Computed values

With ωB97X-D3(BJ), we obtain for the gas-phase abstraction Al(CH3CH(CH3)O)(CH3)2 + H → Al(CH3CH(CH3)O)(CH2)(CH3) + H2 a Hirshfeld charge on the Al in the first product of 0.58 e, a H-H distance (new bond in the second product) of 0.76 Å and a H-H Mayer bond order (new bond in the second product) of 1.00.
Calculations on Al(N(CH3)2)3 + Cl → Al(CH3NCH2)(N(CH3)2)2 + HCl in the gas phase with ωB97X-D3(BJ) yield a Hirshfeld charge on the Al in the first product of 0.59 e, a Cl-H distance (new bond in the second product) of 1.28 Å, a Cl-H Mayer bond order (new bond in the second product) of 0.99 and a Hirshfeld charge on the Cl in the second product of -0.13 e.